Calculated properties

hydroxylated m-HfO2(-111) slab with 2.3 singly coordinated and 2.3 bridge-bonded OH groups per nm² of surface, N atom (in C6H18HfN3O3; bonded to 2 C and Hf) of the adsorbed product of the step O-Hf(NMe2)3* + O3 → O-Hf(NMe2)2(NMeCH2-OOOH)* (earlier: Hf(NMe2)4 binds at O-H and loses NMe2 as HNMe2), surface coverage 0.76 nm⁻²
functional: r2SCAN on r2SCAN+rVV10 geometries
remark: the product may have lower forms
Bader effective charge of nitrogen in the ground state: -1.30 e
q_Bader(N) with the core hole (hole charge included): -1.20 e
increase in the adsorbate's Bader electron population with the core hole (an overestimate of the charge transfer): 0.19

bare NiAl (110) substrate, N atom (bonded to N and C, and to Al of the surface) of intact adsorbed benzotriazole, surface coverage 1.08 nm⁻²
functional: r2SCAN on r2SCAN+rVV10 geometries
Bader effective charge of nitrogen in the ground state: -0.89 e
q_Bader(N) with the core hole (hole charge included): -0.97 e
increase in the adsorbate's Bader electron population with the core hole (an overestimate of the charge transfer): 0.92

bare β-Si3N4(0001), surface N atom (bonded to 2 Si; 0.2 Å below the surface's top heavy atom; one of 9 alike)
functional: r2SCAN on r2SCAN+rVV10 geometries
remark: the surface is metastable, as it has a lower form
Bader effective charge of nitrogen in the ground state: -2.15 e
q_Bader(N) with the core hole (hole charge included): -1.61 e

disilicon dinitride oxide (Si2N2O) (Cmc2_1, #36), V_N defect, in the q = -1 charge state
functional: r2SCAN
remark: the vacancy's electrons may be shared out unevenly
q_Bader(N) for one atom 2.8 Å from the defect center: -2.26 e
q_Bader(N) for one atom 2.9 Å from the defect center: -2.31 e
q_Bader(N) for one atom 3.0 Å from the defect center: -2.31 e
q_Bader(Si) for one atom 3.1 Å from the defect center: 3.12 e
q_Bader(O) for one atom 3.1 Å from the defect center: -1.65 e
q_Bader(Si) for one atom 3.3 Å from the defect center: 3.12 e

elemental rhodium (Rh) (Fm-3m, #225), N interstitial at the (111) coherent twin boundary
functional: r2SCAN
Bader charge of N at the lowest-energy site in the fault: -0.92 e
nearest-neighbor distance of N at the most stable fault site: 1.996 Å
net atomic charge of N from Bader analysis, far from the fault: -0.91 e
shortest interatomic distance to N at a site far from the fault: 2.001 Å
V_rel (far from the fault): 8.6 Å^3

clean W(110), N atom (in C6H17N3Si; bonded to 2 C and Si, and to W of the surface; N-C 1.47 Å, N-Si 1.92 Å, N-surface W 2.20 Å) of reacted SiH(NMe2)3 (split into C6H18N3Si (on W) and H (on W)), surface coverage 0.88 nm⁻²
functional: r2SCAN on r2SCAN+rVV10 geometries
remark: other products may be lower
Bader effective charge of nitrogen in the ground state: -1.44 e
q_Bader(N) with the core hole (hole charge included): -1.30 e
increase in the adsorbate's Bader electron population with the core hole (an overestimate of the charge transfer): 0.71

non-crystalline SiO2 carrying 4.1 OH per nm² of surface, N atom (in H8NSi3; bonded to 3 Si) of the adsorbed product of the step O-H* + SiH3(NSi2H6) → O-SiH2(NSi2H6)* + H2, surface coverage 0.69 nm⁻²
functional: r2SCAN on r2SCAN+rVV10 geometries
remark: one small patch, and a learned potential made the glass; the surface is metastable, as it has a lower form; the product may have lower forms
Bader effective charge of nitrogen in the ground state: -2.31 e
q_Bader(N) with the core hole (hole charge included): -1.72 e
increase in the adsorbate's Bader electron population with the core hole (an overestimate of the charge transfer): 0.10

rhodium monosilicide (RhSi) (Pnma, #62), nitrogen trapped by the rhodium vacancy, N with 3 Si and 1 Rh neighbors
functional: r2SCAN
N Bader charge: -2.13 e
nitrogen atomic volume V from Bader partitioning: 12.8 Å^3

wurtzite GaN (P63mc), F on N's site next to interstitial H, charge +1
functional: r2SCAN
N Bader charge (mean of 3 atoms, 3.2 Å from defect centre): -1.60 e
q_Bader(N) for one atom 3.3 Å from the defect center: -1.61 e
q_Bader(N) for one atom 3.4 Å from the defect center: -1.60 e
N Bader charge (mean of 2 atoms, 3.5 Å from defect centre): -1.60 e
q_Bader(Ga) for one atom 3.5 Å from the defect center: 1.63 e

(110) surface of molybdenum with a 2×1 superstructure of oxygen in threefold hollows at half-monolayer coverage, N atom (bonded to 2 C and Sn; one of 2 alike) of intact adsorbed Sn(NMe2)4, surface coverage 0.89 nm⁻²
functional: r2SCAN on r2SCAN+rVV10 geometries
Bader effective charge of nitrogen in the ground state: -1.30 e

non-crystalline InGaZnO4 carrying 6.9 OH per nm² of surface, N atom (bonded to 2 C and Hf) of intact adsorbed Hf(NMe2)4, surface coverage 0.86 nm⁻²
functional: r2SCAN on r2SCAN+rVV10 geometries
remark: one small patch, and a learned potential made the glass; the surface is metastable, as it has a lower form
Bader effective charge of nitrogen in the ground state: -1.28 e
q_Bader(N) with the core hole (hole charge included): -1.21 e
increase in the adsorbate's Bader electron population with the core hole (an overestimate of the charge transfer): 0.15

bare (001) surface of C54-TiSi2, N atom (in C2H6N; bonded to 2 C, and to Ti of the surface) of reacted Ta(NMe2)5 (split into C8H24N4Ta (on Si and Ti) and C2H6N (on Ti)), surface coverage 0.64 nm⁻²
functional: r2SCAN on r2SCAN+rVV10 geometries
remark: the thin slab distorts; the surface is metastable, as it has a lower form; other products may be lower
Bader effective charge of nitrogen in the ground state: -1.22 e
q_Bader(N) with the core hole (hole charge included): -1.20 e
increase in the adsorbate's Bader electron population with the core hole (an overestimate of the charge transfer): 0.58

titanium monoaluminide (TiAl) (P4/mmm, #123), N_i defect, energetically preferred site, N with 2 Al and 4 Ti neighbors
functional: r2SCAN
remark: run without spin, though r2SCAN would give the crystal moments
N Bader charge: -2.26 e
nitrogen atomic volume V from Bader partitioning: 12.8 Å^3

m-HfO2(001) between two TaN(001) contacts, N atom (bonded to 5 Ta at 2.17 to 2.38 Å; in the electrode's outer plane) in a stack
functional: r2SCAN
remark: one small model of the interface; the stack has a lower, rebuilt form
Bader atomic charge Q_B(N) in the electronic ground state: -1.72 e

AlIr (Pm-3m, #221), nitrogen trapped by the aluminum vacancy, N with 3 Al and 2 Ir neighbors
functional: r2SCAN
remark: the real crystal is probably full of vacancies, unlike this ideal one
N Bader charge: -1.84 e
nitrogen atomic volume V from Bader partitioning: 10.6 Å^3

TiN(001)/amorphous Al2O3/TiN(001), N atom (bonded to 5 Ti at 2.08 to 2.27 Å and 1 Al at 2.25 Å; in the electrode's outer plane) in a stack
functional: r2SCAN
remark: one small model of the interface; the stack has a lower, rebuilt form
Bader atomic charge Q_B(N) in the electronic ground state: -1.89 e